DFT results

Calculations on Pt3Cu (space group I4/mmm) with rSCAN (remark: doubtful) yield an average electron speed at the Fermi level of 2.676 10⁵ m/s.